Computed values

Cu2ThSb2 [P-3m1] was studied in r2SCAN, where its calculated density equals 8.494 g cm⁻³, its mean NN distance equals 2.696 Å, its length of lattice vector a equals 4.417 Å, its unit cell dimension c equals 6.972 Å and its avg. NN distance at the Cu site (7 neighbors) equals 2.954 Å.
Within LDA, WMoRuNi [Pmm2] is found to have an average volume per atom of 13 Å³/atom.
Within PET-MAD-S 1.6 (machine-learned potential), ZrCuInAl [Pmmm] (remark: without LO-TO splitting) is found to have a top zone-centre optical mode of 330 cm-1.
MgHg2Pb2S5 [Imm2] was studied in HSE06, where its computed Eg^dir equals 1.535 eV.
Ba2WMoO8 [I-4] was studied in mBJ (remark: doubtful), where its directionally averaged hole effective mass (harmonic mean) equals 4.073 m₀.
SrCaPt2Ga [Imm2] (-1.5% biaxial strain in the (010) plane, other dimensions held) was studied in LDA, where its N(E) within ~0.2 eV of EF equals 0.397 states/eV per atom.
Rb2CsTcO4 [I-4] was studied in r²SCAN-L, where its formation energy per atom equals -1.7 eV per atom.
Within MACE-MPA-0 (machine-learned potential), Cu2YGaS4 [I-4] is found to have a min. optical phonon freq. at Γ (imag. as negative) of 53.50 cm-1.